Within r2SCAN, SnP2O6F2 (space group P-3) is found to have a cell volume per atom of 13.8 Å3/atom. Within HSE06, La2Pd2O7 (space group Fd-3m) is found to have a calculated Eg (direct) of 2.53 eV and a bandgap calculated with spin–orbit coupling (SOC) of 2.03 eV. GaS4Y5 (space group I4/m) was studied in r2SCAN, where its cell volume per atom equals 22.1 Å3/atom. As2Ba3Ca2Te2 (space group R-3m) was studied in r²SCAN+rVV10, where its density equals 4.45 g/cm^3, its energy relative to competing phases equals 2 meV/atom and its cohesive energy Ec equals 4.19 eV/atom.